Simulation summary

When gaseous BH(OtBu) (name: (tert-butoxo)hydridoboron) is calculated with r2SCAN-D4//ωB97X-D3(BJ) (remark: not checked against measurements), the vertical ionization potential is 7.58 eV, the AIE is 5.92 eV, the adiabatic electron affinity is -0.13 eV and the VDE of the anion is 0.18 eV.
We ran LAK on r2SCAN geometries on an O atom (bonded to 4 In; 3.94 Å from the defect) at an O vacancy (charge +2; the missing O was bonded to 3 In and 1 Zn; nearest metals In at 2.4 Å, Zn at 2.5 Å, In at 2.6 Å, In at 2.6 Å and In at 3.4 Å) in amorphous In-Ga-Zn-O (In:Ga:Zn = 2:1:1) (remark: such values missed their lab check; a learned potential made the glass) and found that its ¹⁷O quadrupolar coupling constant C_Q is 2.05 MHz.
We ran r2SCAN+rVV10 on a (001)-oriented SrNbO3/P4mm-KNbO3/SrNbO3 heterostructure with SrO-terminated electrodes under short-circuit boundary conditions (17 cation planes thick, ending in NbO2, cubic perovskite SrNbO3 strained to fit the film, abrupt single-domain model, at the interface that the polarization points toward) (remark: not checked against measurements) and found that its N_contacts/A for Nb(film)–O(electrode) is 6.3 per nm², its d_min(Nb_film–O_electrode) is 2.16 angstrom, its mean interfacial bond length between film Nb and electrode O is 2.16 angstrom, its N_contacts/A for O(film)–Sr(electrode) is 25.4 per nm², its d_min(O_film–Sr_electrode) is 2.65 angstrom and its mean interfacial bond length between film O and electrode Sr is 2.65 angstrom.
When the reaction PH2* + H* → PH* + H2(g) (elimination from an adsorbed fragment; the group's H leaves with the other site's H) at two neighbouring rebonded atoms at a step's foot (Si-PH2 and Si-H) on otherwise H-covered Si(001)-2×1 with rebonded SB steps (4.73 nm² cell) is calculated with HSE06-D3(BJ)//r2SCAN+rVV10 (remark: not checked against measurements; the path's product lies well above the lowest), the ΔE to the non-interacting products (reaction energy) is 2.44 eV, the ΔE_rxn (adsorbed products, before desorption) is 2.38 eV and the desorption energy of the volatile product is 0.06 eV.